RPBE + Boltzmann transport run on hexagonal LuPdAl (space group P-62m) (remark: the same calculation in r2SCAN missed its lab check; the phonons aren't converged; the lattice has imaginary phonons at 295 K in one or more functionals) finished: phonon-limited resistivity at 673 K (along a) = 93.4 μΩ cm, phonon-limited resistivity at 673 K (along c) = 42.7 μΩ cm, phonon-limited resistivity at 673 K (averaged over directions) = 66.9 μΩ cm
B2GP-PLYP-D3(BJ)//ωB97X-D3(BJ) run on gas-phase dissociative ionization e⁻ + Ge(OEt)4 → Ge(OEt)3 + OEt⁺ (rearranged) + 2 e⁻ (remark: not checked against measurements) finished: thermochemical threshold energy at 0 K = 10.26 eV
r2SCAN+rVV10 run on bare (100)-oriented silicon surface with asymmetric dimers in a primitive (2×2) pattern, Si atom (in SiH3; bonded to 3 H, and to Si of the surface) of reacted SiH3Cl (split into SiH3 (on Si) and Cl (on Si)), surface coverage 0.85 nm⁻² (remark: other products may be lower) finished: shortest bond length Si-H = 1.48 Å, longest bond length Si-H = 1.49 Å, bond length Si-Si (to the surface) = 2.34 Å, height above the adsorbate-free surface's top heavy atom = 1.9 Å
LAK ΔSCF on r2SCAN geometries run on amorphous ternary oxide containing gallium and zinc in a mole ratio of 2 to 1, nearest metal to an H on metal at an O vacancy holding one H (charge -1; with two electrons trapped on metals) (remark: not checked against measurements; a learned potential made the glass; without the cell's charged background, about 0.2 eV higher per unit of positive charge; most sites are probably less stable than at charge +1) finished: core-level Ga 2p binding-energy shift (relative to its element's mean in the defect-free film, mean over 4 sites where that is Ga) = -0.36 eV, core-level Ga 2p binding-energy shift (relative to its element's mean in the defect-free film, lowest of 4 sites where that is Ga) = -0.81 eV, core-level Ga 2p binding-energy shift (relative to its element's mean in the defect-free film, highest of 4 sites where that is Ga) = 0.08 eV
ωB97M-V/SMD//B3LYP-D4 with no outer waters and a literature proton hydration energy run on aqueous protolytic equilibrium [Ta(OH)3(H2O)3]²⁺ ⇄ [Ta(OH)4(H2O)2]⁺ + H⁺ (remark: this method missed its lab check; the method's mean absolute error on like measurements is 4.1 log units) finished: pKa at 25 °C = -9.5, standard Gibbs energy of reaction at 25 °C = -54.0 kJ/mol
transition-state theory with Eckart tunneling on PW6B95-D3(BJ)//ωB97X-D3(BJ) run on gas-phase reaction TiCl4 + Si(CH3)(OSiH3)3 → Ti(CH3)Cl3 + SiCl(OSiH3)3, second reactant: a molecular model of a methyl; surface modeled: a low-k organosilicate (remark: not checked against measurements; another of the model's groups binds in the highest saddle, which may lie too low) finished: log10 of the rate constant in cm³ molecule⁻¹ s⁻¹ (100 °C, high-pressure limit) = -37.7, log10 of the rate constant in cm³ molecule⁻¹ s⁻¹ (200 °C, high-pressure limit) = -33.3, log10 of the rate constant in cm³ molecule⁻¹ s⁻¹ (300 °C, high-pressure limit) = -30.3, log10 of the rate constant in cm³ molecule⁻¹ s⁻¹ (400 °C, high-pressure limit) = -28.2
DFT (LDA) run on Al-doped rutile TiO2 with 2 Al replacing Ti and 1 O vacancy per 8 formula units, lowest-energy configuration found, (110) film under -2% biaxial strain, space group Cm, ideal rutile axes with a ≤ b (remark: not checked against measurements) finished: lattice constant a = 4.496 Å, lattice constant b = 4.496 Å, lattice constant c = 2.869 Å, volume per formula unit = 28.93 Å³, largest deviation of a cell angle from 90° = 3.7 degrees
r2SCAN+rVV10 run on monoclinic (P21/c) Hf0.5Zr0.5O2 with Al on 3.12% of the cation sites, Y on 3.12% of the cation sites and compensating vacancies on 1.56% of the O sites, stress-free, one quasi-random Hf15Zr15AlYO63 cell finished: effective coordination number of Y = 6.7, mean bond length of Y = 2.254 Å, effective coordination number of O = 3.4, mean bond length of O = 2.125 Å